Simulation summary

r2SCAN run on Tm2RuCd2 in I4/mmm finished: calculated density = 10.20 g/cm3, energy above the lowest-energy combination of other phases = -6 meV/atom, total density of states (TDOS) at E_F = 0.38 per eV per atom
r²SCAN+rVV10 run on La4N2Se3 in C2/c finished: calculated density = 6.00 g/cm3, energy above the lowest-energy combination of other phases = -63 meV/atom, E_coh per atom = 5.99 eV per atom
r2SCAN run on ThAl2 intermetallic in No. 191 finished: calculated density = 6.75 g/cm3, E_coh per atom = 4.88 eV per atom, total density of states (TDOS) at E_F = 0.15 per eV per atom [lab value: density = 6.85 g/cm³ (AlB2 type, powder, X-ray density)]
r²SCAN+rVV10 run on InSb3Se6 in No. 11 finished: calculated density = 5.75 g/cm3, energy above the lowest-energy combination of other phases = 12 meV/atom, E_coh per atom = 3.10 eV per atom
r²SCAN+rVV10 run on Cd4Te3Se in No. 215 finished: calculated density = 5.74 g/cm3, energy above the lowest-energy combination of other phases = 11 meV/atom, E_coh per atom = 2.50 eV per atom
r2SCAN run on Ba2IrO6 (barium iridium oxide) in No. 225 finished: calculated density = 6.84 g/cm3, energy above the lowest-energy combination of other phases = 93 meV/atom, E_coh per atom = 4.88 eV per atom, total density of states (TDOS) at E_F = 0.47 per eV per atom
r2SCAN run on Cu2ZnSiSe4 in No. 121 finished: calculated density = 5.27 g/cm3, energy above the lowest-energy combination of other phases = 6 meV/atom, E_coh per atom = 3.49 eV per atom [lab value: Cu2ZnSiSe4 (orthorhombic, Pmn21): density = 5.22 g/cm³ (experimental density)]
PBEsol run on InWO4 (indium tungsten oxide) in No. 2 finished: calculated density = 8.42 g/cm3, energy above the lowest-energy combination of other phases = 72 meV/atom
r2SCAN run on Ti4V2Ge5 (titanium vanadium germanide) in No. 72 finished: calculated density = 6.58 g/cm3, energy above the lowest-energy combination of other phases = -11 meV/atom, E_coh per atom = 4.96 eV per atom, total density of states (TDOS) at E_F = 0.52 per eV per atom
r²SCAN+U run on LiNi3O4 (lithium nickel oxide) in No. 12 finished: calculated density = 5.81 g/cm3, energy above the lowest-energy combination of other phases = 7 meV/atom
r²SCAN+rVV10 run on ZnBeTe2 (zinc beryllium telluride) in No. 33 finished: calculated density = 5.43 g/cm3, energy above the lowest-energy combination of other phases = 10 meV/atom, E_coh per atom = 3.12 eV per atom
rev-vdW-DF2 run on Hf3Te2 (hafnium telluride) in No. 139 finished: calculated density = 10.71 g/cm3, energy above the lowest-energy combination of other phases = -14 meV/atom, total density of states (TDOS) at E_F = 0.48 per eV per atom
r²SCAN+rVV10 run on Rb2PrCl5 (rubidium praseodymium chloride) in No. 62 finished: calculated density = 3.46 g/cm3, energy above the lowest-energy combination of other phases = -45 meV/atom
r²SCAN+rVV10 run on Rb2MnH6 in Fm-3m finished: calculated density = 2.57 g/cm3, energy above the lowest-energy combination of other phases = -35 meV/atom, E_coh per atom = 2.35 eV per atom
HSE06 run on Ag8InGa7O16 (silver indium gallium oxide) in No. 166 finished: calculated density = 7.22 g/cm3, energy above the lowest-energy combination of other phases = 15 meV/atom
r2SCAN run on CaGaAlSe4 (calcium gallium aluminum selenide) in No. 125 finished: calculated density = 4.25 g/cm3, energy above the lowest-energy combination of other phases = 14 meV/atom, E_coh per atom = 3.94 eV per atom